Calculated properties

[PBEsol on HSE06 geometries] beta-silicon nitride, complex formed by P incorporated on the Si sublattice and a N vacancy, charge +1, spin 1/2, on the N site with 3 Si at a mean 1.74 Å, about C1 symmetry, nucleus: N with 1 P at 1.68 Å and 2 Si at 1.75 to 1.77 Å, 1.68 Å from the atom with the most spin (remark: this charge is never the stable one): isotropic ¹⁴N hyperfine coupling a = 14.4 MHz, axial ¹⁴N hyperfine coupling b (A∥ = a + 2b) = 2.25 MHz, quadrupole coupling eQVzz/h of ¹⁴N = -2.83 MHz, net spin on the atom (in its Voronoi cell) = 0.044 electrons